| Formula | Space group | System | Method | Result | experiment |
|---|---|---|---|---|---|
| tetragonal TiRh<sub>4</sub>Zn<sub>2</sub>Ge | #123 | - | HSE06 | near-Fermi-level density of states (DOS, window half-width ≈ 0.2 eV) 0.204 states/eV per atom | - |
| trigonal PbSi<sub>3</sub>Ge<sub>4</sub> | #156 | - | r²SCAN+SOC | cell volume per atom 24 A^3/atom | - |
| rhombohedral HgAlPSe | #160 | - | PET-OMat-S (machine-learned potential) | C<sub>44</sub> 23.94 GPa; isotropic Poisson ratio (VRH) 0.298; polycrystalline P-wave velocity 4.130 km s⁻¹; aggregate shear-wave velocity V<sub>S</sub> 2.213 km s⁻¹; Debye temperature Θ<sub>D</sub> from the average sound velocity 252.5 K | - |
| hexagonal nitrogen | #194 | +4.5% uniaxial strain along [11-20] | HSE06+BSE | lowest direct exciton binding energy 6.190 eV; lowest bright exciton energy 7.441 eV; refractive index at 589 nm including excitonic effects 1.389 | unstrained N2 (solid): refractive index = 1.22 (at 488 nm, 60 K) |
| PbCdSn2Se4 | Pmmm | - | PBEsol | ΔH<sub>f</sub> -0.5 eV atom⁻¹ | - |
| cubic Rb<sub>3</sub>AsSe<sub>4</sub> | #217 | - | BEEF-vdW | harmonic average of the effective mass of holes over crystal directions 1.704 m₀; C<sub>11</sub> 26.20 GPa; C<sub>12</sub> 4.93 GPa; C<sub>44</sub> -2.29 GPa | - |
| monoclinic Sr<sub>2</sub>Zr<sub>3</sub>O<sub>8</sub> | #12 | - | HSE06 | average distance from Zr to its 6 nearest neighbors 2.110 angstrom | - |
| orthorhombic WMo<sub>2</sub>Si<sub>6</sub> | #21 | - | r2SCAN | cell volume per atom 13 A^3/atom | - |